DFT results

* silicon interfacial diffusion at the coincidence-lattice interface of Rh(111) against O-terminated SiO2 α-quartz (0001), domain-matched at 13:4 surface unit cells, 13.9° twist, SiO2 carrying strains of -1.5% and -1.5%: RPBE (remark: the same calculation in r2SCAN missed its lab check; an idealized interface) energy of substitutional Si above the most favourable Si configuration there 0.00 eV, energy of substitutional Si paired with an Rh-site vacancy, relative to the lowest-energy Si state there 2.12 eV